First-principles data

Compound  Case  Method  Remark  Surface energy [J/m²]
double perovskite La2ZnIrO6(010) slab  5.7 Å film  vdW-DF-C09  doubtful: it includes the strain energy of another functional's geometry  1.72